DFT results

LiGd2FeO6 (R-3) was studied in r2SCAN+U, where its computed bandgap equals 1.78 eV.

Within r2SCAN+rVV10, Fr₂ZrI₆ (Fm3̄m) is found to have an energy spacing of the two uppermost valence bands of 0.00 eV.

LaPdAl (P6̄2m) was studied in r2SCAN meta-GGA, where its unscreened plasma frequency equals 2.95 eV, its root-mean-square Fermi velocity equals 3.17 ×10⁵ m/s, its λ × ρ0 equals 20.2 ×10⁻¹⁶ Ω m², its ωp,min equals 2.47 eV, its highest plasma frequency ωp in any direction equals 3.73 eV and its best-axis ρλ equals 12.7 ×10⁻¹⁶ Ω m².

Within r2SCAN+rVV10 shifted to the HSE06 gap, TeOF₂ (Pnna) is found to have a photon energy at which the direct absorption coefficient reaches 1 μm⁻¹ of 4.92 eV, a computed optical absorption onset relative to Eg of 0.50 eV, a photon energy at which the direct absorption coefficient reaches 10 μm⁻¹ of 4.98 eV, an absorption coefficient at 589 nm from direct transitions of 0.00 per μm and a maximum theoretical PV efficiency for a 0.5-micrometer-thick absorber (direct absorption only) of 0.0 %.

Li₃PuCl₈ (R3̄m) was studied in HSE06 hybrid DFT, where its computed bandgap equals 1.11 eV.

BaMnAlF7 (C2/c) was studied in r2SCAN+U shifted to the HSE06 gap, where its photon energy at which the direct absorption coefficient reaches 1 μm⁻¹ equals 6.40 eV, its computed optical absorption onset relative to Eg equals 0.31 eV, its photon energy at which the direct absorption coefficient reaches 10 μm⁻¹ equals 9.48 eV, its absorption coefficient at 589 nm from direct transitions equals 0.00 per μm and its maximum theoretical PV efficiency for a 0.5-micrometer-thick absorber (direct absorption only) equals 0.0 %.

YbRh6P4 (P-6) was studied in r2SCAN meta-GGA, where its ⟨V_Bader⟩(Yb) equals 13.7 Å3, its ⟨V_Bader⟩(Rh) equals 14.8 Å3 and its ⟨V_Bader⟩(P) equals 13.5 Å3.

barium zinc orthosilicate (Cm) was studied in r2SCAN meta-GGA, where its energy above the hull (EAH) equals 83 meV/atom, its cohesive energy of the solid equals 5.51 eV/atom and its mass per unit volume equals 4.47 g/cm^3.